According to HSE06 hybrid DFT, near-interface Ga vacancy in a pseudomorphic Al0.25Ga0.75N/GaN(0001) heterostructure (1.6-Å depth in GaN relative to interface 2, (000-1) (N-polar) GaN face adjoining Al0.25Ga0.75N, bonded to 4 N atoms) (remark: one site in one model; a metastable level; the defect moves or rebonds away from this site; a broken-symmetry spin state; this method missed its lab check; includes rebonding) has a vertical charge transition level above the GaN VBM (charge +2 → +1) of 2.00 eV, a relaxation energy after the vertical transition from charge +2 to +1 of 1.11 eV and a mass-weighted distortion ΔQ (+2/+1) of 12.0 amu^½ Å.
According to HSE06 hybrid DFT, V_Ga near the HfO2/GaN(0001) interface (3.5 Å deep in GaN from interface 1, the Ga-polar (0001) face of GaN in contact with HfO2, 4-fold N coordinated) (remark: one site in one model; the defect moves or rebonds away from this site; includes a wider rearrangement of the stack; not converged with the cell's size; an unsure charge correction; this method missed its lab check) has a vertical charge transition level above the GaN VBM (charge +4 → +3) of 1.51 eV, a relaxation energy after the vertical transition from charge +4 to +3 of 1.27 eV and a mass-weighted distortion ΔQ (+4/+3) of 3.2 amu^½ Å.